Calculated properties

Compound & Space group & Functional & Result \\
\hline
ScCm(BO3)2 & R-3 & DFT (r2SCAN) & hole effective mass in the ab plane 1.6 m_e; hole effective mass along the c axis 3.4 m_e \\
Gd2Zn(SO4)2(TeO3)2 & P-1 & DFT (r2SCAN) & hole effective mass mh* at 3° from [100] 1.9 m_e; mh at 15° to [001] 35 m_e; effective mass of holes at 2° to the ac-plane normal 49 m_e \\